| Crystal | Symmetry | expt. | Functional | Remark | Calculated band gap [eV] |
|---|---|---|---|---|---|
| HoAgTe2 | P-421m | - | HSE06 | 4f levels left out | 1.4 |
| M-Nb2O5 | I4/mmm | Nb2O5 (amorphous): band gap = 3.4 eV | GW (G0W0 from r²SCAN) | - | 3.2 |
| Cs2ZnH4 | Pnma | - | HSE06 | - | 5.0 |
| CuInS2 | R3m | CuInS2 (chalcopyrite, I-42d): band gap = 1.53 eV (300 K) | r2SCAN | - | 0.4 |